Task: estimate the r2SCAN result for Li2AuTl (space group F-43m).
Answer: calculated density 9.66 g cm⁻³, energy above the convex hull of competing phases 6 meV per atom, E$_{coh}$ 2.55 eV/atom and DOS(E$_F$) 0.30 per eV per atom

Task: estimate the r2SCAN+D3 result for ZrNI (space group P21/m).
Answer: calculated density 5.41 g cm⁻³ and energy above the convex hull of competing phases 15 meV per atom
Experimentally, ZrNI (FeOCl type, Pmmn) has a density of 5.31 g/cm³ (X-ray density, X-ray powder diffraction).

Q: What does r2SCAN+U give for orthorhombic MgFe$_2$O$_4$ (space group No. 63)?
A: The calculated density is 4.86 g cm⁻³ and the energy above the convex hull of competing phases is 97 meV per atom.
Measurements on MgFe2O4 (spinel, Fd-3m) find a density of 4.53 g/cm³ (X-ray density).

Task: estimate the r2SCAN+rVV10 result for monoclinic Rb$_5$Sc$_3$Mo$_2$Se$_{10}$ (space group No. 12).
Answer: calculated density 4.83 g cm⁻³, energy above the convex hull of competing phases 54 meV per atom and E$_{coh}$ 4.24 eV/atom